Simulation summary

crystal	symmetry	system	functional	remark	electron work function [eV]
Mo₆Nb₂Ti(010) slab	P-1, no. 2	13.3 Å thick film	r2SCAN+SOC	-	4.49
In₃Ni₇(100) slab	C2/m, no. 12	6.5 Å thick film	r²SCAN	-	4.26
Ti₃HfC₂N₂(110) slab	P4mm, no. 99	10.9 Å thick film	vdW-DF-C09	-	3.27
Al₂Au₂MgBa(11-20) slab	P-3m1, no. 164	9.0 Å thick film	GGA-PBEsol	-	3.59
GdGa2	P6/mmm	(11-20) surface, 8.4 Å film	HSE12s	-	4.31
Ag₂Au₅Pd₂(001) slab	C2/m, no. 12	8.1 Å thick film	HISS	-	4.75
Cu₂RhTi(100) slab	I4/mmm, no. 139	5.3 Å thick film	r²SCAN	-	4.49
Al₅Ti(010) slab	C2/m, no. 12	17.1 Å thick film	r²SCAN	-	3.98
Ga₂Ni₅Pt₂(110) slab	C2/m, no. 12	6.8 Å thick film	r²SCAN	-	4.88
Y₈C₄Bi(110) slab	C2/m, no. 12	6.9 Å thick film	optB88-vdW	-	2.23
Mo₉W(110) slab	P4/mmm, no. 123	8.9 Å thick film	GGA-PBEsol	-	4.69
Ti₂CoGe₂(100) slab	P4/mbm, no. 127	12.1 Å thick film	HSE	-	4.01
IrNi3Se8	-	neutral Ir-on-Ni antisite in a sheet, 36-atom cell	GGA-PBEsol	-	5.23
Al₂Ag₄Mg(0001) slab	R-3m, no. 166	13.9 Å thick film	r2SCAN+rVV10	doubtful	3.92
Ni₃Sr₂(11-20) slab	P-3m1, no. 164	8.1 Å thick film	r²SCAN	-	2.80
Pd3Cu	-	(0001) film, about 9 Å thick	GGA-PBEsol	-	5.23
GaInSc₄N₂(11-20) slab	P-6m2, no. 187	6.4 Å thick film	HSE	-	2.97
HfRuPdGa	I-4m2	(100) surface, 4.2 Å film	r²SCAN	-	4.05
NiRhMg₄(110) slab	P4/mmm, no. 123	6.6 Å thick film	r²SCAN	-	3.95
Zn₄Rh₂Mg₃(100) slab	C2/m, no. 12	8.3 Å thick film	HSE	-	3.70
SrAu2Zn2	P4/nmm	(100) surface, 6.8 Å film	r²SCAN	-	3.56
Nb₂Ti(001) slab	Cmcm, no. 63	7.1 Å thick film	GGA-PBEsol	-	4.75
Zn₆Ag₅Au(100) slab	C2/m, no. 12	13.5 Å thick film	HSE	doubtful: the k-mesh, or the interpolation on it, may be too coarse	4.67
Mg2TiAu3	P4/mmm	(110) surface, 6.7 Å film	GGA-PBEsol	-	4.16
WPt2Ni2	C2/m	(100) surface, 9.0 Å film	GGA-PBEsol	-	5.11
In₂Mg₂Ca₃(100) slab	Immm, no. 71	9.3 Å thick film	BLYP	-	1.66
WNbHf₂C₄(010) slab	C2/m, no. 12	7.9 Å thick film	r²SCAN	-	3.53
MoW₂Nb₂Ta	-	film, in (100) orientation,, thickness ≈ 10 Å, indices referred to the ordered cell, Ti substituted for the outermost Mo	BLYP	-	2.79
Al₃CuCo₂(101) slab	P4/mmm, no. 123	5.4 Å thick film	HSE12s	doubtful: the cells may be in different spin or electronic states, so their differences needn't come from the stated change	4.21
ScHfZn2	-	(110) film, about 9 Å thick, with Ag for the outermost Hf	BEEF-vdW	-	3.92
Sr3Cu2Ge3	Cmcm	(001) surface, 7.9 Å film	AM05	-	3.19
GaPdLa(10-10) slab	P-62m, no. 189	18.6 Å thick film	optB88-vdW	-	2.72